compound & system & theory & minimum adsorbate–surface N–Ru distance [Å] & adsorbate N–H bond length [Å] & N-N bond length of the adsorbed species [Å] \\
\hline
adsorbed N2H4 on Ru(0001) bearing 2.9 preadsorbed trimethylenemethane (tmm) units per nm² & 1.02 nm² cell, tmm: trimethylenemethane & rev-vdW-DF2 & 2.16 & 1.03 & 1.47 \\